DFT results

r²SCAN predicts that cubic molybdenum dihydride in Fm-3m, #225 has a relative spread of the superconducting gap Δ_k across the Fermi surface in r2SCAN of 41 %, a ξ_0 (clean limit) of 34 nm, a defect-free London length λ_L with the r2SCAN functional of 38 nm, a λ_ep⟨(ħω)²⟩ with the r²SCAN functional of 1483 meV² and an Allen-Dynes logarithmic average frequency ω_ln calculated with the r2SCAN functional of 17.9 meV.